Computed values

Task: estimate the DFT (PBEsol) result for PdAu2Co (space group P4/mmm, No. 123).
Answer: ⟨d_NN⟩ 2.691 Å, lattice parameter a 2.797 Å, lattice parameter c 7.554 Å and average Au-site bond length (12 nearest neighbors) 2.756 Å

Task: estimate the DFT (PBEsol) result for ordered HfIrCoGa0.5Al0.5 (space group P-4m2, No. 115) (-2.4% biaxial strain in the (001) plane, other dimensions held).
Answer: ⟨d_NN⟩ 2.611 Å, shortest Ir–neighbor distance in the first coordination shell 2.606 Å and distance from Ir to its farthest first-shell neighbor 2.627 Å